La4NTe4 [P-43m, cubic]
functional: r2SCAN+rVV10
V/N: 31.0 Å^3/atom

strontium tetrafluoroborate (Sr(BF4)2) [I4/m, tetragonal]
functional: r2SCAN+rVV10
incompressibility: 20 GPa
shear modulus μ: 13 GPa
modulus of elasticity: 32 GPa

BiCuS2 [Cmc21, orthorhombic]
functional: r²SCAN
static dielectric constant κ: 19.9

alpha-NaFeO2-type SrHfN2 [R-3m]
functional: r2SCAN+rVV10, averaged at 300 K
avg. mh*: 0.53 m_e

KPtSi [P4/nmm]
functional: r²SCAN
magnetization M: 0.00 μB per atom

Y6WO12 [R-3], gap: G0W0
functional: the Bethe-Salpeter equation (on r2SCAN's bands)
BSE binding energy of the lowest singlet exciton: 1.118 eV
energy of the first bright exciton relative to the lowest singlet exciton: 517 meV
energy difference ΔE between the first non-dark singlet state and the lowest singlet state: 309 meV
total oscillator strength per unit volume of the lowest-energy bright exciton: 0.16 per nm³
lowest bright exciton oscillator strength for optimally polarised light: 0.2 per nm³
singlet–triplet energy gap ΔEST: 214.4 meV

tetragonal Bi2O9PbTa2
functional: r2SCAN, averaged at 300 K
avg. mh*: 0.88 m_e

F4OSb2 [Cm, monoclinic]
functional: r2SCAN+D3
theoretical density: 4.85 g/cm3
E_hull (compound itself excluded from the hull): 25 meV/atom